compound & symmetry & case & functional & ionisation energy [eV] \\
\hline
trigonal ordered In₀.₅Ga₀.₅Sb & P3m1 & (112̄0) surface plane, 4.5 Å film & HSE03 & 5.4 \\